Calculated properties

ZrHfO4 [P21], F at an interstitial site, chemically ordered alloy by HSE (remark: a lower state may be missing; the guest may have taken a host atom's site; the carriers may be the host's own; a charge may not be stable; a further charge may be stable; this method missed its lab check) -> highest stable charge state 2 e
*RuCl4 + *AlH2 → *AlH2Cl + *RuCl3 on the mixed Al/Ru-terminated RuAl(110) surface by RPBE//rev-vdW-DF2 (remark: this method puts whole depositions too far uphill) -> reaction energy E_rxn, non-interacting separate adsorbates -0.63 eV
one O atom on free-standing monolayer h-BN with a four-atom hole (one N and its three neighbours) whose 6 rim atoms are replaced by O by rev-vdW-DF2 on r2SCAN+rVV10 geometries (remark: r2SCAN+rVV10 missed the one such barrier measured; the top is that of leaving the landing site, not of the opening itself; changing places with one of the sheet's atoms may be far easier; partly strain, at r2SCAN+rVV10's lattice constant) -> relative energy ΔE at the permeation TS (vs. free atom) -0.14 eV, saddle-point energy for passage through the sheet, referenced to ½ O2 2.92 eV, transmission transition-state energy referenced to the adsorbed atom on the undefected layer 1.79 eV
aqueous Si-O scission with HF2⁻ as the etching species (SiF3-OSiH3 cluster for SiO2), 4 additional explicit water molecules, 1 M etchant, associative pathway, not the lowest path found by r2SCAN-D4/SMD//B3LYP-D4 (remark: this method missed its lab check) -> largest free energy barrier at 25 °C measured from the reactants or any preceding minimum 31.0 kJ mol⁻¹
amorphous In-Ga-Zn-O (In:Ga:Zn = 3:1:1), O atom (bonded to 1 In, 2 Ga and 1 Zn; 3.99 Å from the defect) at interstitial H (charge -1; as a hydroxyl; nearest metals Zn at 2.3 Å, In at 2.4 Å, In at 2.5 Å, In at 3.0 Å and In at 3.2 Å) by LAK on r2SCAN geometries (remark: such values missed their lab check; a learned potential made the glass; it may ionize in a larger cell; metals trap two of the electrons, and in HSE06 such forms are almost never as stable as charge +1) -> nuclear quadrupole coupling constant C_Q of ¹⁷O 3.35 MHz
amorphous indium-zinc oxide (1:5 In:Zn), O atom (bonded to 4 Zn; 3.64 Å from the defect) at interstitial H (charge -1; as a hydroxyl; nearest metals Zn at 2.4 Å, Zn at 2.4 Å, Zn at 2.6 Å, Zn at 2.8 Å and In at 2.9 Å) by r²SCAN (remark: such values missed their lab check; a learned potential made the glass; it may ionize in a larger cell; metals trap two of the electrons, and in HSE06 such forms are almost never as stable as charge +1) -> nuclear quadrupole coupling constant C_Q of ¹⁷O -3.88 MHz, electric field gradient asymmetry parameter 0.12
alpha-quartz SiO2, B on the Si site complexed with Ge on the Si site, net magnetization 1 μB (q = -2), 0 μB (q = -3), metastable geometry for q = -3 by HISS (remark: one charge is never the lowest (negative U); the pair isn't bound at some charges; an unsure charge correction) -> configuration-coordinate difference ΔQ between the q = -2 and q = -3 equilibrium geometries 4.70 amu^½ Å, peak atomic displacement for the -2/-3 charge-state pair 0.73 Å
amorphous InGaZnO4 with 6.9 OH groups/nm², surface O atom (bonded to H and In, and to Al of the adsorbate; 0.3 Å above the adsorbate-free surface's top heavy atom) beside the adsorbed product of the step O-AlEt2* + H2O → O-AlEt(OH)* + C2H6 (earlier: AlEt3 monomer binds at O-H and loses Et as C2H6), surface coverage 0.86 nm⁻² by HSE06 ΔSCF on r2SCAN+rVV10 geometries (remark: its lab check passed, but had no case like this; one small patch, and a learned potential made the glass; the surface is metastable, as it has a lower form; the product may have lower forms) -> O 1s core ionization energy (relative to the vacuum level of the surface with no adsorbate, calibrated using one experimental peak) 536.93 eV, O 1s core-level shift with respect to the substrate line 2.40 eV
the second intermediate in the aqueous cleavage of the Zr-O bond of Zr(OH)2F-OZr(OH)3 (a cluster model of ZrO2) by HF, 3 further explicit waters, etchant at 1 mol/L, a path on which the metal first binds the new group; at this point: with the bond whole and a new group other than water on the metal by B3LYP-D4/C-PCM -> Zr–O distance to the leaving group 2.178 Å
bare TiO2(110) in the rutile structure, ordered monolayer of the phosphonic acid C2H7O3P (R-PO(OH)2 → RPO3H* + H*, R = ethyl, H* on a surface anion), surface density 5.23 molecules per nm², 2 in each cell by optB88-vdW on rev-vdW-DF2 geometries (remark: not checked against measurements; sensitive to the slab's thickness; not every molecule is bonded to the surface; a proton has passed between the heads, so the equation gives their average form) -> SAM formation energy per molecule vs the unfunctionalized surface and gas-phase precursor (negative if exothermic) -2.19 eV
trigonal Ta2C [P-3m1], V impurity, chemical potentials bounded by the elemental phases or spontaneous vacancy formation, competing compounds not considered by optB86b-vdW on r2SCAN geometries (remark: not checked against measurements) -> equilibrium Ea for interstitial diffusion from the ground-state site, Ta-rich 7.66 eV, equilibrium Ea for interstitial diffusion from the ground-state site, C-rich 8.66 eV
SiH2CH3 adsorbed on Si-terminated TaSi2(10-12) precovered with 7.9 Br per nm², 1.53 nm² cell by r2SCAN+rVV10//rev-vdW-DF2 (remark: the same calculation in rev-vdW-DF2 missed its lab check on clean surfaces; the surface itself rearranges; the layer rearranges into a higher form than its reference, and a lower one may exist; the layer has a lower arrangement that the search missed; may include a further rebuilding of the surface) -> formation energy referenced to gas-phase CH4, SiH4 and H2 0.50 eV, shift in adsorption energy vs. the clean surface (positive if weaker) 1.40 eV
ZB GaAs, As antisite on the Ga site complexed with H at an interstitial site, charge -1, C3v symmetry, atom: the defect's H, with 1 As as neighbours by r²SCAN -> maximum eigenvalue of the atom's 3×3 on-site Hessian block (all other atoms frozen) 12.8 eV/Å², on-site force constant along the intermediate principal axis (all other atoms fixed) 2.28 eV/Å², self-force constant along the softest principal axis with the rest of the lattice frozen 2.27 eV/Å², decrease in harmonic zero-point energy on replacing hydrogen with deuterium 62 meV
HCOOH* → HCO* + OH* on C2H5-precovered Ru(0001) (4.9 C2H5/nm²), lateral cell area: 1.02 nm² by harmonic transition-state theory on rev-vdW-DF2 (remark: this method missed its lab check on clean surfaces' barriers; the layer has a lower arrangement that the search missed; the search may have missed a lower arrangement of the layer) -> decadic logarithm of the forward rate coefficient in s⁻¹ at 200 °C 9.1, decadic logarithm of the forward rate coefficient in s⁻¹ at 300 °C 9.6, decadic logarithm of the forward rate coefficient in s⁻¹ at 400 °C 10.0, base-10 logarithm of the per-site reverse rate constant in s⁻¹ at 300 °C and unit coverages 6.9
an O vacancy near the interface of amorphous HfO2 on monolayer WSe2, 5.2 Å into the amorphous HfO2 from interface 1, at a site bonded to 4 Hf by r2SCAN+rVV10 (remark: one site in one model; a metastable level in HSE06; the same calculation in HSE06 missed its lab check) -> trap level Et(+1/0) measured from EV of the WSe2 monolayer 0.95 eV
a free-standing (10-10) film of 6 cation layers cut from wurtzite (P63mc) GaN, 2×1 cell, bare, doped with 1 Y for Ga per 33 Å² cell, dopants in the outermost cation layer by r2SCAN+rVV10 (remark: not checked against measurements) -> average effective coordination number (ECN) of yttrium atoms 3.0, average Y bond length 2.186 Å, average net Bader charge per Y atom 2.00 e, bond-vector change averaged over bonds far from the dopants 0.00 Å
clean Ag(111), ordered monolayer of C6H6O (R-OH → RO* + ½ H2, R = phenyl), surface density 3.47 molecules per nm², 1 in each cell by rev-vdW-DF2 (remark: not checked against measurements) -> SAM formation energy per molecule vs the unfunctionalized surface and gas-phase precursor (negative if exothermic) -0.12 eV, ΔE_rxn per unit area (vs uncoated surface + gas, negative if exothermic) -0.4 eV/nm², bare-substrate work function 4.80 eV
CH2OH on Rh(100) by RPBE//rev-vdW-DF2 (remark: the same calculation in rev-vdW-DF2 missed its lab check) -> formation energy referenced to gas-phase CH4, H2O and H2 1.62 eV
gaseous GeHBr3, name: tribromogermane by binary-encounter-Bethe (BEB) theory on G0W0 levels//ωB97X-D3(BJ) (remark: not checked against measurements) -> total ionization cross section at an incident electron energy of 100 eV 15.0 Å², total ionization cross section at an incident electron energy of 200 eV 11.1 Å², total ionization cross section at an incident electron energy of 500 eV 6.13 Å², total ionization cross section at an incident electron energy of 1000 eV 3.62 Å²
amorphous indium-gallium oxide (1:2 In:Ga), O atom (neighbours Ga at 1.88 Å (which has 5 O), Ga at 2.08 Å (5 O), In at 2.17 Å (5 O), In at 2.34 Å (5 O); 1.56 Å from the defect) at an O vacancy (charge +2; the missing O was bonded to 2 In and 1 Ga; nearest metals Ga at 2.0 Å, In at 2.1 Å, In at 2.5 Å, In at 3.0 Å and In at 3.2 Å), broadening = 1 eV, energy calibrated to expt. ZnO peak by r2SCAN with a full core hole (remark: such values missed their lab check; a learned potential made the glass) -> photon energy at which the O K-edge absorption cross section first reaches 0.25 Mb 532.28 eV, O K-edge absorption centroid position in the 528–548 eV window 538.45 eV, O K-edge XANES peak energy (peak 1 of 3) 535.2 eV, O K-edge XAS peak position (peak 2 of 3) 538.7 eV, O K-edge absorption peak energy (3rd of 3 peaks) 544.8 eV
monoclinic HfO2 [P21/c], Sr on the Hf site complexed with Cu at an interstitial site, lowest-energy structure taken separately for each charge by HSE (remark: not checked against measurements) -> donor level (+/0) above Ev 1.13 eV, pressure coefficient of the (+1/0) transition level relative to the valence band maximum -2 meV/GPa, d[EC − ε(+1/0)]/dP 2 meV/GPa
amorphous In-Ga-Zn-O (In:Ga:Zn = 5:1:3), In atom (bonded to 5 O; to 6 O without the defect; 2.39 Å from the defect) at an O vacancy (charge +2; the missing O was bonded to 1 In, 1 Ga and 1 Zn; nearest metals Ga at 1.8 Å, Zn at 2.1 Å, In at 2.4 Å, Zn at 3.3 Å and In at 3.4 Å) by LAK on r2SCAN geometries (remark: such values missed their lab check, which had only other elements; a learned potential made the glass) -> ¹¹⁵In quadrupolar coupling constant C_Q 133 MHz
Rh(CH2CHCH2)(CO)2 + CH3CH2OH → Rh(CH3CH2O)(CO)2 + CH3CHCH2 (gas-phase protonolysis) by transition-state theory with Eckart tunneling on ωB97M-V//ωB97X-D3(BJ) (remark: this method missed its lab check on rates) -> log10 k_HPL at 100 °C (k in cm³/molecule/s) -23.9, log10 k_HPL at 200 °C (k in cm³/molecule/s) -22.0, log10 k_HPL at 300 °C (k in cm³/molecule/s) -20.8, log10 k_HPL at 400 °C (k in cm³/molecule/s) -19.9
amorphous indium-gallium oxide (2:1 In:Ga), O atom (bonded to 3 In and 1 Ga at 1.90 to 2.32 Å), undefected host, quenched structure no. 3 by r²SCAN (remark: such values missed their lab check; a learned potential made the glass; the sign means little, as η is near 1) -> nuclear quadrupole coupling constant C_Q of ¹⁷O -1.91 MHz, electric field gradient asymmetry parameter 0.94